Relaxed structures from a DFT study of MoS2 (P63/mmc); 2H polytype, in shear on (0001) along [1-100]

They can include metastable forms, forms that only their symmetry keeps from distorting, and reference structures, such as a clean host or a free molecule. Many lattices were held, and may come from another functional.

The crystal (MoS2), relaxed in r2SCAN+rVV10 with its shear strain held at 1.4% and its other strains free:
{"group": "C2/m", "cell": {"a": 5.498, "b": 3.174, "c": 12.43, "beta": 90.8}, "sites": [["Mo", "4i", 0.1664, 0.5, 0.25], ["S", "4i", 0.1631, 0.5, 0.6249], ["S", "4i", 0.1707, 0.5, 0.8751]]}

The crystal (MoS2), relaxed in r2SCAN+rVV10 with its shear strain held at 3.5% and its other strains free:
{"group": "C2/m", "cell": {"a": 5.497, "b": 3.175, "c": 12.464, "beta": 92.0}, "sites": [["Mo", "4i", 0.163, 0.5, 0.25], ["S", "4i", 0.161, 0.5, 0.6252], ["S", "4i", 0.1799, 0.5, 0.8748]]}

The crystal (MoS2), relaxed in r2SCAN+rVV10 with its shear strain held at 7% and its other strains free:
{"group": "C2/m", "cell": {"a": 5.495, "b": 3.176, "c": 12.558, "beta": 93.97}, "sites": [["Mo", "4i", 0.1416, 0.5, 0.7516], ["S", "4i", 0.1726, 0.5, 0.1242], ["S", "4i", 0.2112, 0.5, 0.3725]]}

The crystal (MoS2), relaxed in r2SCAN+rVV10 with its shear strain held at 2.45% and its other strains free:
{"group": "C2/m", "cell": {"a": 5.497, "b": 3.174, "c": 12.445, "beta": 91.4}, "sites": [["Mo", "4i", 0.1652, 0.5, 0.25], ["S", "4i", 0.1616, 0.5, 0.625], ["S", "4i", 0.1748, 0.5, 0.875]]}

The crystal (MoS2), relaxed in r2SCAN+rVV10 with its shear strain held at 2.98% and its other strains free:
{"group": "C2/m", "cell": {"a": 5.497, "b": 3.174, "c": 12.456, "beta": 91.7}, "sites": [["Mo", "4i", 0.1639, 0.5, 0.75], ["S", "4i", 0.1613, 0.5, 0.1251], ["S", "4i", 0.1775, 0.5, 0.3749]]}

The crystal (MoS2), relaxed in r2SCAN+rVV10 with its shear strain held at 4.37% and its other strains free:
{"group": "C2/m", "cell": {"a": 5.496, "b": 3.175, "c": 12.485, "beta": 92.49}, "sites": [["Mo", "4i", 0.16, 0.5, 0.2503], ["S", "4i", 0.1615, 0.5, 0.625], ["S", "4i", 0.1853, 0.5, 0.8744]]}

The crystal (MoS2), relaxed in r2SCAN+rVV10 with its shear strain held at 6.12% and its other strains free:
{"group": "C2/m", "cell": {"a": 5.496, "b": 3.175, "c": 12.535, "beta": 93.48}, "sites": [["Mo", "4i", 0.1501, 0.5, 0.2511], ["S", "4i", 0.1666, 0.5, 0.6246], ["S", "4i", 0.2001, 0.5, 0.8731]]}

The crystal (MoS2), relaxed in r2SCAN+rVV10 with its shear strain held at 5.25% and its other strains free:
{"group": "C2/m", "cell": {"a": 5.496, "b": 3.175, "c": 12.52, "beta": 92.99}, "sites": [["Mo", "4i", 0.1561, 0.5, 0.2507], ["S", "4i", 0.163, 0.5, 0.6249], ["S", "4i", 0.1916, 0.5, 0.8737]]}

The crystal (MoS2), relaxed in r2SCAN+rVV10 with its shear strain held at 5.68% and its other strains free:
{"group": "C2/m", "cell": {"a": 5.496, "b": 3.175, "c": 12.523, "beta": 93.23}, "sites": [["Mo", "4i", 0.1531, 0.5, 0.2508], ["S", "4i", 0.1648, 0.5, 0.6248], ["S", "4i", 0.1958, 0.5, 0.8735]]}

The crystal (MoS2), relaxed in rev-vdW-DF2 with its shear strain held at 1.4% and its other strains free:
{"group": "C2/m", "cell": {"a": 5.489, "b": 3.169, "c": 12.366, "beta": 90.8}, "sites": [["Mo", "4i", 0.1663, 0.5, 0.25], ["S", "4i", 0.1631, 0.5, 0.6231], ["S", "4i", 0.1708, 0.5, 0.8769]]}

The crystal (MoS2), relaxed in rev-vdW-DF2 with its shear strain held at 3.5% and its other strains free:
{"group": "C2/m", "cell": {"a": 5.488, "b": 3.17, "c": 12.402, "beta": 92.0}, "sites": [["Mo", "4i", 0.1629, 0.5, 0.25], ["S", "4i", 0.1609, 0.5, 0.6234], ["S", "4i", 0.1801, 0.5, 0.8766]]}

The crystal (MoS2), relaxed in rev-vdW-DF2 with its shear strain held at 7% and its other strains free:
{"group": "C2/m", "cell": {"a": 5.486, "b": 3.171, "c": 12.5, "beta": 93.97}, "sites": [["Mo", "4i", 0.1408, 0.5, 0.7518], ["S", "4i", 0.1731, 0.5, 0.1224], ["S", "4i", 0.2121, 0.5, 0.374]]}

The crystal (MoS2), relaxed in rev-vdW-DF2 with its shear strain held at 2.45% and its other strains free:
{"group": "C2/m", "cell": {"a": 5.488, "b": 3.169, "c": 12.381, "beta": 91.4}, "sites": [["Mo", "4i", 0.165, 0.5, 0.25], ["S", "4i", 0.1617, 0.5, 0.6232], ["S", "4i", 0.1751, 0.5, 0.8767]]}

The crystal (MoS2), relaxed in rev-vdW-DF2 with its shear strain held at 2.98% and its other strains free:
{"group": "C2/m", "cell": {"a": 5.488, "b": 3.169, "c": 12.392, "beta": 91.7}, "sites": [["Mo", "4i", 0.1639, 0.5, 0.2501], ["S", "4i", 0.1614, 0.5, 0.6233], ["S", "4i", 0.1776, 0.5, 0.8766]]}

The crystal (MoS2), relaxed in rev-vdW-DF2 with its shear strain held at 4.37% and its other strains free:
{"group": "C2/m", "cell": {"a": 5.488, "b": 3.17, "c": 12.425, "beta": 92.49}, "sites": [["Mo", "4i", 0.1597, 0.5, 0.2504], ["S", "4i", 0.1617, 0.5, 0.6232], ["S", "4i", 0.1857, 0.5, 0.876]]}

The crystal (MoS2), relaxed in rev-vdW-DF2 with its shear strain held at 6.12% and its other strains free:
{"group": "C2/m", "cell": {"a": 5.487, "b": 3.171, "c": 12.471, "beta": 93.48}, "sites": [["Mo", "4i", 0.1501, 0.5, 0.2511], ["S", "4i", 0.1664, 0.5, 0.6228], ["S", "4i", 0.2002, 0.5, 0.8749]]}

The crystal (MoS2), relaxed in rev-vdW-DF2 with its shear strain held at 5.25% and its other strains free:
{"group": "C2/m", "cell": {"a": 5.487, "b": 3.17, "c": 12.456, "beta": 92.99}, "sites": [["Mo", "4i", 0.1566, 0.5, 0.2508], ["S", "4i", 0.1624, 0.5, 0.6231], ["S", "4i", 0.1913, 0.5, 0.8753]]}

The crystal (MoS2), relaxed in rev-vdW-DF2 with its shear strain held at 5.68% and its other strains free:
{"group": "C2/m", "cell": {"a": 5.487, "b": 3.17, "c": 12.46, "beta": 93.23}, "sites": [["Mo", "4i", 0.1532, 0.5, 0.2509], ["S", "4i", 0.1645, 0.5, 0.623], ["S", "4i", 0.1959, 0.5, 0.8752]]}
